formula  symmetry  functional  minimum Tc–O interatomic distance [Å]  minimum Ba–O interatomic distance [Å]
Ba₃Tc₂O₇  No. 139  DFT-r2SCAN  2.02  2.71